Ag$_3$ScAs$_2$O$_8$ (space group C2/m), at p = 6 GPa | r²SCAN | volume per atom: 13 Å3/atom